Simulation summary

* lithium hexafluoroniobate (LiNbF6) [Fm-3m]: SevenNet-l3i5+D3(BJ) (machine-learned potential) lowest zone-center optical phonon frequency (negative if imaginary) -32.39 1/cm
* PbCdSn2Se4 [P2/m], -0.8% biaxial strain in the (001) plane: r2SCAN (remark: without LO-TO splitting) top zone-centre optical mode 155 1/cm
* SrTiPt2In [I-4m2]: PBEsol B0 107 GPa
* Mg3 N1 Sb1 [Pm-3m]: TM atomic volume 16.2 Å^3/atom
* Cu1 Ni1 Sr2 [R3m]: MACE-MPA-0 (machine-learned potential) (remark: without LO-TO splitting) top zone-centre optical mode 183 1/cm
* Li1 N1 O2 [Amm2]: HSEsol atomic volume 12.2 Å^3/atom
* Ag1 Au1 Ge1 Te4 Zn1 [I-4]: PBEsol Voigt–Reuss–Hill shear modulus 18.46 GPa, polycrystalline Young's modulus (Hill) 49.51 GPa, C11 68.34 GPa, C12 44.52 GPa, C13 44.32 GPa, C33 64.20 GPa
* BaAuSn2Ge [I4mm]: HSE06 theoretical bandgap energy 0.00 eV